First-principles data

## pristine (100) surface of TiN, acetylacetone (enol) adsorbed, 1.16 nm² supercell
r2SCAN+rVV10 results
shortest distance from the molecule's O to the surface's Ti: 1.99 Å
shortest distance from the molecule's C to the surface's Ti: 2.27 Å
elongation of the molecule's most stretched C-O bond on adsorption: 14 %
net Bader charge of the adsorbed molecule: -1.17 e